First-principles data

crystal, symmetry, functional, lattice constant a [Å], lattice constant b [Å], lattice constant c [Å]
ordered Ta0.5Nb0.5As0.25P0.75, No. 25, DFT (r2SCAN), 3.350, 3.367, 11.52